First-principles data

With HSE06, we obtain for MgCdHgSe3 (C222_1) (constrained to the MgCdHgS3 lattice) a computed band gap of 2.2 eV.